At the CHGNet 0.3.0 (machine-learned potential) level, Ag₂InTaO₅ [P4mm, no. 99] shows a lowest ω_opt(Γ) (< 0 if imaginary) of 20.30 cm^-1.
At the PET-MAD-S 1.6 (machine-learned potential) level, ZrMoSi₂ [R3̄m, no. 166] shows a lowest ω_opt(Γ) (< 0 if imaginary) of 157.8 cm^-1.
At the GGA-PBEsol level, YTaS₄ [P4̄m2, no. 115] shows a lowest ω_opt(Γ) (< 0 if imaginary) of -76.80 cm^-1.
At the GGA-PBE level, YbMg2SbBi [P3m1] (-1.5% uniaxial strain along [0001]) shows a lowest ω_opt(Γ) (< 0 if imaginary) of 65.27 cm^-1.
According to PET-MAD-S 1.6+D3(BJ) (machine-learned potential), ordered GaTe₀.₅Se₀.₅ [P6₃mc, no. 186] (+1.5% biaxial strain in the (0001) plane) has a lowest ω_opt(Γ) (< 0 if imaginary) of 18.22 cm^-1.
According to PET-MAD-S 1.6 (machine-learned potential), In₂NP [P3m1, no. 156] has a lowest ω_opt(Γ) (< 0 if imaginary) of 69.11 cm^-1.
At the GGA-PBEsol level, MgLiBi [F4̄3m, no. 216] shows a lowest ω_opt(Γ) (< 0 if imaginary) of 127.8 cm^-1.
At the GGA-PBEsol level, wurtzite gallium nitride (+1.2% biaxial strain in the (11-20) plane) shows a lowest ω_opt(Γ) (< 0 if imaginary) of 136.8 cm^-1, an average ε∞ of 5.968 and an orientationally averaged refractive index in the long-wavelength limit of 2.443. Experimentally, unstrained GaN (hexagonal, P63mc) has an electronic permittivity of 5.35 (298 K). Experimentally, unstrained GaN (wurtzite, P63mc) has a refractive index of 2.3 (300 K).
According to GGA-PBEsol, ordered Ge₀.₁₂₅Si₀.₈₇₅ [Amm2, no. 38] has a lowest ω_opt(Γ) (< 0 if imaginary) of 86.07 cm^-1.
According to revPBE, In₂AlAs₃ [Imm2, no. 44] has a lowest ω_opt(Γ) (< 0 if imaginary) of 54.64 cm^-1.
At the MACE-MPA-0 (machine-learned potential) level, Zr₅CN₄ [C2/m, no. 12] shows a lowest ω_opt(Γ) (< 0 if imaginary) of 129.0 cm^-1.
At the GGA-PBEsol level, wurtzite beryllium oxide [P6₃mc, no. 186] (-3% uniaxial strain along [0001]) shows a lowest ω_opt(Γ) (< 0 if imaginary) of 332.2 cm^-1 and an average ε∞ of 3.118. In the lab, unstrained BeO (wurtzite, P63mc) shows an electronic permittivity of 2.95.
At the MACE-MPA-0 (machine-learned potential) level, NiCu₂Be [P4/mmm, no. 123] shows a lowest ω_opt(Γ) (< 0 if imaginary) of 148.8 cm^-1.
At the PET-OMAD-S (machine-learned potential) level, ordered In₂S₂.₅Se₀.₅ [C2, no. 5] (+1% uniaxial strain along [100]) shows a lowest ω_opt(Γ) (< 0 if imaginary) of 56.05 cm^-1.
According to PET-OMat-S (machine-learned potential), fluorite-type SnO2 [Fm-3m] has a lowest ω_opt(Γ) (< 0 if imaginary) of 284.2 cm^-1.
At the PET-MAD-S 1.6 (machine-learned potential) level, Pb₂CaMoO₆ [Fm3̄m, no. 225] shows a lowest ω_opt(Γ) (< 0 if imaginary) of -200.4 cm^-1.